{"compound": "EuFeOSe", "space_group": "P4/nmm", "method": "r²SCAN", "plasma energy [eV]": 1.17, "r.m.s. Fermi speed [×10⁵ m/s]": 1.07, "ρ·λ [×10⁻¹⁶ Ω m²]": 46.2, "smallest principal plasma frequency [eV]": 0.55, "maximum plasma energy ħω_p [eV]": 1.38, "ρ0λ along the best axis [×10⁻¹⁶ Ω m²]": 35.5}
{"compound": "Ca2Au2In", "space_group": "P4/mbm", "method": "r²SCAN", "plasma energy [eV]": 4.79, "r.m.s. Fermi speed [×10⁵ m/s]": 6.30, "ρ·λ [×10⁻¹⁶ Ω m²]": 14.6, "smallest principal plasma frequency [eV]": 4.76, "maximum plasma energy ħω_p [eV]": 4.85, "ρ0λ along the best axis [×10⁻¹⁶ Ω m²]": 14.3}
{"compound": "Ta2PtTe7", "space_group": "C2/m", "method": "r²SCAN+rVV10", "plasma energy [eV]": 1.21, "r.m.s. Fermi speed [×10⁵ m/s]": 2.97, "ρ·λ [×10⁻¹⁶ Ω m²]": 117, "smallest principal plasma frequency [eV]": 0.56, "maximum plasma energy ħω_p [eV]": 1.80, "ρ0λ along the best axis [×10⁻¹⁶ Ω m²]": 57.9}
{"compound": "Mo3Cr2MnB4", "space_group": "Amm2", "method": "r²SCAN", "plasma energy [eV]": 2.20, "r.m.s. Fermi speed [×10⁵ m/s]": 2.04, "ρ·λ [×10⁻¹⁶ Ω m²]": 23.1, "smallest principal plasma frequency [eV]": 1.90, "maximum plasma energy ħω_p [eV]": 2.43, "ρ0λ along the best axis [×10⁻¹⁶ Ω m²]": 19.1}